Simulation summary

Calculations on the reaction Si-O + CH3OH → Si-OCH3 + H-O of one molecule with one Si-O bond in organosilicate glass (SiCOH) with one methyl group to three Si (modelled as Si30C10O55H30) (at one 1.62 Å bond picked as typical, with the attacked Si bonded to 4 O, and the leaving O to 2 Si at an angle of 136° to the bond) with r2SCAN+rVV10 (remark: this method missed its lab check on reaction energies; the glass is a bond-switching model) yield a reaction energy (from the free gas and the empty glass, negative if favourable) of 0.69 eV.

Calculations on a bilayer of GaSe-type Ga2SSe (S-Ga-Ga-Se from the bottom) on HfS2 in AbC BaaB stacking (bottom-up stacking notation, uppercase anions, strained into a commensurate 1×1 cell) with r2SCAN+rVV10 (remark: not checked against measurements) yield a valence band maximum relative to the vacuum above (at 0.17 of the way from Γ to K) of -6.093 eV, a share of the valence band maximum on layer 1 from the bottom of 11 %, a share of the valence band maximum on layer 2 from the bottom of 89 %, a conduction band minimum relative to the vacuum above (at M) of -4.907 eV, a share of the conduction band minimum on layer 1 from the bottom of 99 % and a share of the conduction band minimum on layer 2 from the bottom of 1 %.